We ran DFT (PBEsol) on the rhenium silicide Re3Si4 (space group I4/mmm, no. 139) and found that its electronic density of states near the Fermi level (within about 0.2 eV) is 0.394 states/eV per atom.
We ran DFT (PBEsol) on the hafnium tantalum silicide HfTa3Si2 (space group Fmm2, no. 42) and found that its electronic density of states near the Fermi level (within about 0.2 eV) is 0.565 states/eV per atom, its GH is 129.9 GPa, its Young's modulus (Voigt–Reuss–Hill average) is 321.9 GPa, its direction-averaged ωp is 3.883 eV, its direction-averaged ρλ is 14.24 10⁻¹⁶ Ω m² and its Poisson's ratio (Voigt–Reuss–Hill average) is 0.239.
We ran vdW-DF3-opt2 on the Pt-Cd-Ag-Zn compound PtCdAgZn (space group P4mm, no. 99) and found that its electronic density of states near the Fermi level (within about 0.2 eV) is 0.316 states/eV per atom.
We ran DFT (PBEsol) on MnFeCoSn (space group Pmmm) (on the lattice of MnCoRuSn) and found that its electronic density of states near the Fermi level (within about 0.2 eV) is 1.268 states/eV per atom, its average Fermi velocity is 1.979 10⁵ m/s, its spin polarization P close to the Fermi level is -19.59 % and its largest local spin magnetic moment μ_spin is 3.017 μ_B.
When the hafnium germanide HfGe2 (space group Fddd, no. 70) (keeping the TiGe2 lattice) is calculated with LDA (VWN), the electronic density of states near the Fermi level (within about 0.2 eV) is 0.284 states/eV per atom.
We ran HISS on the lanthanum ruthenium germanide LaRu2Ge2 (space group I4/mmm, no. 139) and found that its electronic density of states near the Fermi level (within about 0.2 eV) is 0.315 states/eV per atom.
When the zirconium tantalum silicide ZrTaSi (space group I4/mmm, no. 139) (+3% shear, axes [001] and [100]) is calculated with hybrid DFT (HSE06), the electronic density of states near the Fermi level (within about 0.2 eV) is 0.350 states/eV per atom, the E_strain is 5.042 meV atom⁻¹ and the shearing stress (τ) is 2.970 GPa.
We ran DFT (LDA) on the zirconium titanium telluride ZrTiTe4 (space group C2/m, no. 12) and found that its electronic density of states near the Fermi level (within about 0.2 eV) is 0.384 states/eV per atom.
We ran DFT (r2SCAN) on the cadmium mercury oxide Cd3HgO4 (space group Pm-3m, no. 221) and found that its electronic density of states near the Fermi level (within about 0.2 eV) is 0.105 states/eV per atom.
We ran MN12-SX on the nickel silicide NiSi (space group Pmmn, no. 59) and found that its electronic density of states near the Fermi level (within about 0.2 eV) is 0.191 states/eV per atom and its average Fermi velocity is 7.741 10⁵ m/s.
We ran mBEEF on the Ag-La-Y compound AgLa2Y (space group I-4m2, no. 119) (keeping the MgLa2Y lattice) (remark: doubtful: the average over energy may be far from the value at the Fermi level itself, and can even change the other way) and found that its electronic density of states near the Fermi level (within about 0.2 eV) is 1.711 states/eV per atom.
When the lanthanum gallium aluminum antimonide LaGa2AlSb4 (space group C2/m, no. 12) (keeping the InGa2AlSb4 lattice) is calculated with DFT (PBEsol), the electronic density of states near the Fermi level (within about 0.2 eV) is 0.491 states/eV per atom.
We ran vdW-DF2 on MgAu2ZnGa (space group P3m1) and found that its electronic density of states near the Fermi level (within about 0.2 eV) is 0.293 states/eV per atom.
We ran HSE06+D3(BJ) on P2Te5 (space group C2/m, no. 12) and found that its electronic density of states near the Fermi level (within about 0.2 eV) is 0.060 states/eV per atom.
We ran SCAN on rock salt SnAs (space group Fm-3m, no. 225) and found that its electronic density of states near the Fermi level (within about 0.2 eV) is 0.294 states/eV per atom and its average Fermi velocity is 15.94 10⁵ m/s.
We ran PBEsol+SOC on Hf3NbC2Si2 (space group P3m1, no. 156) and found that its electronic density of states near the Fermi level (within about 0.2 eV) is 0.459 states/eV per atom.
We ran SG4 on GeSi3 (space group R-3, no. 148) (uniaxially strained by -0.5% along [0001]) and found that its electronic density of states near the Fermi level (within about 0.2 eV) is 0.151 states/eV per atom, its E_strain is 0.231 meV atom⁻¹ and its σ (uniaxial, tension positive) is -0.714 GPa.
We ran rSCAN on the Cd-Y-Ag compound CdY2Ag (space group P4/mmm, no. 123) and found that its electronic density of states near the Fermi level (within about 0.2 eV) is 0.745 states/eV per atom and its average Fermi velocity is 3.781 10⁵ m/s.
When In (space group I4/mmm) is calculated with hybrid DFT (HSE06), the electronic density of states near the Fermi level (within about 0.2 eV) is 0.411 states/eV per atom and the average Fermi velocity is 16.54 10⁵ m/s.
We ran DFT (r2SCAN) on CaCo3SnGe (space group P-6m2) and found that its electronic density of states near the Fermi level (within about 0.2 eV) is 0.721 states/eV per atom, its GH is 69.64 GPa, its Young's modulus (Voigt–Reuss–Hill average) is 175.5 GPa, its elastic stiffness coefficient c11 is 180.5 GPa, its elastic stiffness coefficient c12 is 57.60 GPa and its elastic stiffness coefficient c13 is 99.81 GPa.
When the titanium indium aluminum carbide Ti4InAlC2 (space group P-6m2, no. 187) is calculated with SCAN, the electronic density of states near the Fermi level (within about 0.2 eV) is 0.297 states/eV per atom.
We ran PBEsol+SOC on the Sc-Mn-Zn compound Sc3Mn2Zn (space group P4/mmm, no. 123) and found that its electronic density of states near the Fermi level (within about 0.2 eV) is 1.217 states/eV per atom, its largest local spin magnetic moment μ_spin is 2.017 μ_B and its maximum absolute m_orb over all atomic sites is 0.019 μ_B.
When TaNbCN (space group Pmm2) (on the lattice of TaWCN) is calculated with DFT (LDA), the electronic density of states near the Fermi level (within about 0.2 eV) is 0.466 states/eV per atom and the average Fermi velocity is 4.152 10⁵ m/s.
We ran hybrid DFT (HSE06) on the indium aluminum gallium selenide In2AlGaSe4 (space group I-42m, no. 121) and found that its electronic density of states near the Fermi level (within about 0.2 eV) is 0.067 states/eV per atom.
We ran DFT (PBEsol) on the Ba-Cu-Sn compound BaCuSn (space group Imm2, no. 44) and found that its electronic density of states near the Fermi level (within about 0.2 eV) is 0.372 states/eV per atom, its GH is 24.57 GPa, its Young's modulus (Voigt–Reuss–Hill average) is 61.72 GPa, its direction-averaged ωp is 2.200 eV, its direction-averaged ρλ is 43.42 10⁻¹⁶ Ω m² and its Poisson's ratio (Voigt–Reuss–Hill average) is 0.256.
When the Ta-Cu compound Ta5Cu (space group C2/m, no. 12) is calculated with DFT (LDA), the electronic density of states near the Fermi level (within about 0.2 eV) is 0.830 states/eV per atom.
When PtIn4 (space group Pm-3m) (on the lattice of CoIn4) is calculated with DFT (PBEsol), the electronic density of states near the Fermi level (within about 0.2 eV) is 0.434 states/eV per atom, the direction-averaged ωp is 6.260 eV and the direction-averaged ρλ is 11.84 10⁻¹⁶ Ω m².
We ran M06-SX on SnGe3C2 (space group P3m1, no. 156) and found that its electronic density of states near the Fermi level (within about 0.2 eV) is 0.096 states/eV per atom.
We ran BLYP on ZrNiZnAl (space group P-6m2) and found that its electronic density of states near the Fermi level (within about 0.2 eV) is 0.348 states/eV per atom.
When the Ti-Re-Pd compound Ti3RePd2 (space group P4/mmm, no. 123) (keeping the Ti3ReNi2 lattice) is calculated with hybrid DFT (HSE06), the electronic density of states near the Fermi level (within about 0.2 eV) is 0.651 states/eV per atom.
We ran DFT (LDA) on the Ca-La-In-Sn compound CaLaInSn (space group F-43m, no. 216) and found that its electronic density of states near the Fermi level (within about 0.2 eV) is 0.655 states/eV per atom and its average Fermi velocity is 5.914 10⁵ m/s.
We ran LAK on the lanthanum titanium silicide LaTiSi (space group P4/nmm, no. 129) and found that its electronic density of states near the Fermi level (within about 0.2 eV) is 1.202 states/eV per atom.